potassium hexafluoroaluminate [R3̄]; LDA; theoretical minimum direct band gap 6.940 eV
Zr₅TaGe₄ [P4/m]; PBEsol; E_f -0.9 eV per atom
C₂H₆N₄Se₂ [P2₁/c], under 3 GPa; r2SCAN+D3(BJ)-ATM; harmonic average of the effective mass of holes over crystal directions 1.312 m0
In₃P₂Sb [I4/mmm]; vdW-DF2; average volume per atom 28 Å3/atom
Sr₄Bi₂O [I4/mmm]; r²SCAN; E_f -1.7 eV per atom
TiPdSi [P-62m]; PBEsol; average volume per atom 14 Å3/atom
Ba₂Sr₂SiGe [P4̄m2]; PET-MAD-S 1.6 (machine-learned potential); single-crystal elastic constant C44 10.06 GPa; Poisson's ratio νH in the Hill approximation 0.275; vL (polycrystal) 3.512 km/s; vt (polycrystal) 1.956 km/s; Debye temperature derived from elastic moduli 190.0 K
RbNa2Li3P2 [R-3m]; HSE06; average volume per atom 23 Å3/atom
TaCo [Cmcm]; HSE06; E_f 0.0 eV per atom
Hf₂Mo [C2/m]; PBEsol; E_f -0.1 eV per atom
BaCa₂CuSi₂O₈ [P3̄m1]; r²SCAN; E_f -2.9 eV per atom
Cu₂CdSiTe₃S [Pc]; HSE06; theoretical bandgap energy 1.4 eV
WIr2Co [P4/mmm]; r²SCAN; average volume per atom 14 Å3/atom
Sn₂CdBi₂ [I4/mmm]; PBEsol; unit-cell edge length a 4.130 Å; unit cell dimension c 17.16 Å; theoretical density 8.714 g cm⁻³; mean nearest-neighbour distance 3.094 Å
stibnite antimony trisulfide [Pnma], under +2.25% shear between [001] and [010]; r2SCAN+D3(BJ); harmonic average of the effective mass of holes over crystal directions 0.657 m0; elastic strain energy 1.257 meV atom⁻¹; τ 0.729 GPa
Co2PtNi2Al5 [P4mm], P4mm order with 9% unlike pairs; PBEsol; theoretical bandgap energy 0.0 eV